Calculated properties

Cu [Fm-3m], Ti_Cu-N_i pair, 108-site cell, d_pair = 1.83 Å, 4 host neighbors in common, CN(N–Cu) = 5 / r²SCAN / excess relaxation volume of the pair over the two separated defects combined 0.0 Å3 / greatest distance moved by a host atom 0.17 Å / Bader charge on Ti 1.49 e / d_min(Ti-Cu) 2.54 Å / off-centre shift of titanium relative to its lattice site 0.09 Å / Bader charge on N -1.31 e
Al [Fm-3m], Cu-B pair (Cu on Al's site and interstitial B), 108-site supercell, 4.41 Å apart, sharing 1 host neighbour, B beside 6 Al / r²SCAN / excess relaxation volume of the pair over the two separated defects combined 0.1 Å3 / greatest distance moved by a host atom 0.19 Å / Bader charge on Cu -0.84 e / d_min(Cu-Al) 2.66 Å / off-centre shift of copper relative to its lattice site 0.02 Å / Bader charge on B -3.61 e